Calculated properties

When HfSSe [P2/m] (+1% uniaxial strain along [001], other dimensions held) is calculated with PET-OMat-S+D3(BJ) (machine-learned potential), the strain energy is 0.939 meV atom⁻¹ and the stress along the uniaxial loading direction (positive for tension) is 1.307 GPa. We ran LDA on Na2TaNbO6 [R-3] (-1% uniaxial strain along [0001]) and found that its strain energy is 0.767 meV atom⁻¹ and its stress along the uniaxial loading direction (positive for tension) is -2.165 GPa. We ran PET-OMAD-S (machine-learned potential) on Ge5Si7 [P3m1] (-1% uniaxial strain along [1-100]) and found that its strain energy is 0.764 meV atom⁻¹ and its stress along the uniaxial loading direction (positive for tension) is -1.195 GPa. We ran WC on Ga3PSb2 [Imm2] (-1.2% biaxial strain in the (010) plane) and found that its strain energy is 3.233 meV atom⁻¹ and its half-trace of the in-plane stress tensor (compression negative) is -1.603 GPa. We ran SevenNet-0+D3(BJ) (machine-learned potential) on Nb2O5 [Pmmn] (+2.25% biaxial strain in the (010) plane) and found that its strain energy is 8.296 meV atom⁻¹ and its half-trace of the in-plane stress tensor (compression negative) is 3.845 GPa. When NaFe2O3 [P-3m1] (+1.5% uniaxial strain along [1-100]) is calculated with MACE-MPA-0 (machine-learned potential) (remark: not the ground state), the strain energy is 1.060 meV atom⁻¹ and the stress along the uniaxial loading direction (positive for tension) is 2.058 GPa. When Li2HfMoO6 [R3] (+0.8% biaxial strain in the (0001) plane) is calculated with revPBE, the strain energy is 1.277 meV atom⁻¹ and the half-trace of the in-plane stress tensor (compression negative) is 2.062 GPa. When ScAlO3 (scandium aluminate) [R3c] (+1.6% biaxial strain in the (0001) plane, other dimensions held) is calculated with GGA-PBEsol, the strain energy is 8.153 meV atom⁻¹ and the half-trace of the in-plane stress tensor (compression negative) is 8.341 GPa. We ran PET-OMAD-S (machine-learned potential) on alpha-germanium(IV) nitride (-2.25% uniaxial strain along [1-100]) and found that its strain energy is 4.463 meV atom⁻¹ and its stress along the uniaxial loading direction (positive for tension) is -5.012 GPa. We ran GGA-PBEsol on ordered Ge0.25Si0.75O2 [P-4] (+2.4% biaxial strain in the (001) plane) and found that its strain energy is 1.542 meV atom⁻¹ and its half-trace of the in-plane stress tensor (compression negative) is 0.960 GPa. We ran PBE+D3(BJ) on orthorhombic lithium indium sulfide (+1.5% shear strain between [100] and [010]) and found that its strain energy is 0.248 meV atom⁻¹ and its shear component of the stress tensor is 0.235 GPa. When ordered Cd0.5Zn0.5Se [Cm] (-2.4% biaxial strain in the (001) plane) is calculated with PET-OMat-S (machine-learned potential), the strain energy is 7.143 meV atom⁻¹ and the half-trace of the in-plane stress tensor (compression negative) is -1.823 GPa. When a sheet of TiSn2S6 (+0.75% biaxial strain in its plane) is calculated with GGA-PBEsol, the strain energy is 0.784 meV atom⁻¹ and the mean in-plane stress (σxx + σyy)/2 (negative in compression) is 0.647 N/m. We ran PET-OMat-S (machine-learned potential) on wurtzite CdSe [P63mc] (+0.75% shear strain between [11-20] and [1-100]) and found that its strain energy is 0.076 meV atom⁻¹ and its shear component of the stress tensor is 0.110 GPa. We ran LDA on cubic perovskite BZO (+2.4% uniaxial strain along [111]) and found that its strain energy is 5.567 meV atom⁻¹ and its stress along the uniaxial loading direction (positive for tension) is 5.310 GPa. We ran GGA-PBEsol on ordered Rb0.5K0.5NbO3 [P4/mmm] (+0.8% uniaxial strain along [001]) and found that its strain energy is 0.953 meV atom⁻¹ and its stress along the uniaxial loading direction (positive for tension) is 2.932 GPa.